Simulation summary

Q: What does r²SCAN+rVV10 give for C21H10BrClMnNO4 (P-1)?
A: The absolute value of eQV_zz/h at the manganese nucleus is 25.8 MHz, the highest ν_NQR(Mn) is 6.86 MHz, the Br-site V_zz is 32.8 ×10²¹ V/m², the Br quadrupolar asymmetry parameter η_Q is 0.01, the absolute value of eQV_zz/h at the bromine nucleus is 245 MHz and the highest ν_NQR(Br) is 123 MHz.

Task: estimate the r2SCAN result for Ti6AlAs2 (P-62m).
Answer: absolute value of eQV_zz/h at the arsenic nucleus 27.5 MHz and highest ν_NQR(As) 13.7 MHz

Q: What does r²SCAN+rVV10 give for C10H10LiNO3 (C2)?
A: The absolute value of eQV_zz/h at the nitrogen nucleus is 1.55 MHz and the highest ν_NQR(N) is 1.39 MHz.

Task: estimate the r²SCAN+rVV10 result for KLiSn2Cl6 (P1).
Answer: absolute value of eQV_zz/h at the lithium nucleus 0.074 MHz and highest ν_NQR(Li) 0.037 MHz